Simulation summary

Formula & Symmetry & System & Method & Remark & Result \\
\hline
4H-silicon carbide & - & Mg replacing Si neighboring a Si vacancy defect, hk configuration on Si sites, total magnetic moment 2 μ_B for q = -2 and 3 μ_B for q = -3 & HSE06 hybrid DFT & the same atoms are lower as another defect; the spin is unsure; may be a broken-symmetry spin state; the pair isn't bound at some charges & mass-weighted atomic displacement between the relaxed -2 and -3 charge states 0.67 amu^½ Å; ΔR_max between charge states -2 and -3 0.06 angstrom \\
cassiterite (stannic oxide) & - & Si replacing Sn, spin magnetic moments of 1 and 0 μB in charge states +1 and 0, respectively & HSE06 hybrid DFT & - & mass-weighted atomic displacement between the relaxed +1 and 0 charge states 3.17 amu^½ Å; ΔR_max between charge states +1 and 0 0.24 angstrom \\
α-quartz SiO2 & P3221 & Al on Si's site next to As on Si's site, net spin 1 μB at charge +1 and 0 μB at charge 0 & DD-r²SCAN & - & mass-weighted atomic displacement between the relaxed +1 and 0 charge states 2.16 amu^½ Å; ΔR_max between charge states +1 and 0 0.17 angstrom \\
wurtzite AlN & P63mc & Pt on Al's site, net spin 1 μB at charge +2 and 2 μB at charge +1 & DD-r²SCAN & - & mass-weighted atomic displacement between the relaxed +2 and +1 charge states 1.42 amu^½ Å; ΔR_max between charge states +2 and +1 0.12 angstrom \\
beta-silicon nitride & No. 176 & Ge replacing Si neighboring H in an interstitial position, spin state with total moment 1 μB for defect charge -2 and 0 μB for defect charge -3, metastable form of the defect at charge -3 & HISS & it has rearranged away from the named sites; one charge is never the lowest (negative U); the pair isn't bound at some charges & mass-weighted atomic displacement between the relaxed -2 and -3 charge states 2.25 amu^½ Å; ΔR_max between charge states -2 and -3 0.21 angstrom \\
diamond cubic silicon & No. 227 & Ir on a lattice site, spin magnetic moments of 0 and 1 μB in charge states +1 and 0, respectively & HISS & - & mass-weighted atomic displacement between the relaxed +1 and 0 charge states 2.19 amu^½ Å; ΔR_max between charge states +1 and 0 0.12 angstrom \\
near-interface V_Ge for HfO2/SiO2 on Si0.75Ge0.25(001) with the in-plane lattice constant of Si & - & 1.7 Å into Si0.75Ge0.25 from interface 4, lower (001) face of Si0.75Ge0.25 against SiO2, site bonded to 4 Si & HSE06 hybrid DFT & one site in one model; one charge is only metastable; the defect moves or rebonds away from this site; includes a wider rearrangement of the stack; this method missed its lab check; includes rebonding & ΔQ between the relaxed geometries of charge states 0 and -2 10.9 amu^½ Å \\
hafnon (hafnium orthosilicate) & - & Si antisite on the Hf site, spin magnetic moments of 1 and 0 μB in charge states +1 and 0, respectively & HISS & the same atoms are lower as another defect & mass-weighted atomic displacement between the relaxed +1 and 0 charge states 2.79 amu^½ Å; ΔR_max between charge states +1 and 0 0.16 angstrom \\
cubic gallium(III) arsenide & - & Na replacing Ga, spin magnetic moments of 1 and 0 μB in charge states -1 and -2, respectively & r2SCAN meta-GGA & - & mass-weighted atomic displacement between the relaxed -1 and -2 charge states 4.22 amu^½ Å; ΔR_max between charge states -1 and -2 0.36 angstrom \\
InGaZnO4 & P2/m & N on O's site next to Zn on Ga's site, with its cations ordered, on the O site with 2 Ga + 2 Zn neighbours at a mean 1.99 Å, net spin 2 μB at charge 0 and 1 μB at charge -1, in a metastable form at charge -1 & r2SCAN meta-GGA & one charge is never the lowest (negative U); the pair isn't bound at some charges & mass-weighted atomic displacement between the relaxed 0 and -1 charge states 1.64 amu^½ Å; ΔR_max between charge states 0 and -1 0.10 angstrom \\
bixbyite indium(III) oxide & - & Y replacing In, In site type: 6 × O at mean 2.19 Å, spin polarization 1 μB at q = +1 and 0 μB at q = 0 & DD-r²SCAN & - & mass-weighted atomic displacement between the relaxed +1 and 0 charge states 3.24 amu^½ Å; ΔR_max between charge states +1 and 0 0.28 angstrom \\
hafnia (HfO2) & No. 29 & interstitial O, spin magnetic moments of 0 and 1 μB in charge states 0 and -1, respectively & HISS & one charge is never the lowest (negative U) & mass-weighted atomic displacement between the relaxed 0 and -1 charge states 4.16 amu^½ Å; ΔR_max between charge states 0 and -1 0.43 angstrom \\
O interstitial near the Al2O3–Ge(001) interface & - & 0.5 Å into the Ge from interface 2, the lower (001) face of Ge against Al2O3, bonded to 3 Ge at charge 0, bonded to 1 Al + 2 Ge at charge -2 & HSE06 hybrid DFT & one site in one model; one charge is only metastable; includes a wider rearrangement of the stack; the defect moves or rebonds away from this site; not converged with the cell's size; its depth differs with its charge; this method missed its lab check; includes rebonding & ΔQ between the relaxed geometries of charge states -1 and -2 15.8 amu^½ Å \\
B interstitial near the Si4O5N2–Si(001) interface & - & 0.5 Å into the amorphous Si4O5N2 from interface 2, bonded to 1 O + 2 Si at charge +1, bonded to 1 N + 1 O + 1 Si at charge -1 & HSE06 hybrid DFT & one site in one model; includes a wider rearrangement of the stack; its depth differs with its charge; this method missed its lab check; includes rebonding & ΔQ between the relaxed geometries of charge states +1 and -1 13.2 amu^½ Å \\
magnesia (MgO) & No. 225 & Tc replacing Mg, spin magnetic moments of 2 and 1 μB in charge states +1 and 0, respectively & r2SCAN meta-GGA & - & mass-weighted atomic displacement between the relaxed +1 and 0 charge states 1.05 amu^½ Å; ΔR_max between charge states +1 and 0 0.10 angstrom \\
wurtzite ZnO & P63mc & C on O's site, net spin 0 μB at charge +4 and 1 μB at charge +3 & r2SCAN meta-GGA & the same atoms are lower as another defect; one charge is never the lowest (negative U); an unsure charge correction & mass-weighted atomic displacement between the relaxed +4 and +3 charge states 6.69 amu^½ Å; ΔR_max between charge states +4 and +3 0.44 angstrom \\
diamond (carbon) & - & Sc on a lattice site, spin magnetic moments of 0 and 1 μB in charge states +1 and 0, respectively & DD-r²SCAN & the spin is unsure; may be a broken-symmetry spin state & mass-weighted atomic displacement between the relaxed +1 and 0 charge states 0.42 amu^½ Å; ΔR_max between charge states +1 and 0 0.04 angstrom \\
rutile germania & No. 136 & N replacing O, spin state with total moment 0 μB for defect charge +5 and 1 μB for defect charge +4, metastable form of the defect at charge +5 & DD-r²SCAN & it has rearranged away from the named sites; the same atoms are lower as another defect; an unsure charge correction & mass-weighted atomic displacement between the relaxed +5 and +4 charge states 2.63 amu^½ Å; ΔR_max between charge states +5 and +4 0.27 angstrom \\
S on O's site near the interface of amorphous HfO2 on monolayer MoS2 & - & 1.4 Å into the amorphous HfO2 from interface 2, at a site bonded to 3 Hf & HSE06+D3(BJ) & one site in one model; includes a wider rearrangement of the stack; this method missed its lab check; includes rebonding & ΔQ between the relaxed geometries of charge states +2 and 0 18.8 amu^½ Å \\